Computed values

Formula; Symmetry; System; Functional; Remark; Result
ScU4N5; No. 139; -; DFT-r2SCAN; -; "elongation of the crystal's equilibrium form 1.01; flatness of the equilibrium crystal shape 1; surface area fraction of the dominant form on the equilibrium crystal shape 46 %; weighted surface energy γ̄ (Wulff shape) 1.351 J/m^2; formation energy of a 5 nm nanoparticle -1.444 eV/atom"
La7Y24VO48; No. 148; -; DFT-HSE06; the magnetic order is undecided; total magnetic moment per atom 0.03 μB/atom
Ti2VIn; No. 123; -; DFT-PBEsol; -; total magnetic moment per atom 0.00 μB/atom
ZrNb3C4; R-3m; (01-18) surface, slab: large; DFT-r2SCAN; -; adsorption energy E_ads of O at the r2SCAN level -0.182 eV